Q: What does HSE06 on r2SCAN geometries give for an O atom (neighbours Ga at 1.82 Å (which has 4 O), Ga at 1.86 Å (5 O), Ga at 2.29 Å (5 O); 2.46 Å from the defect) at an O vacancy (charge +1; the missing O was bonded to 3 Ga; nearest metals Ga at 1.7 Å, Ga at 2.0 Å, Ga at 2.8 Å, Ga at 3.1 Å and Ga at 3.4 Å) in am-Ga2O3 (remark: a learned potential made the glass; it may ionize in a larger cell; this form is never the stable one in HSE06)?
A: The s-projected atomic spin population (PAW sphere) is 0.008 electrons and the p-orbital spin population in the atom's PAW sphere is 0.036 electrons.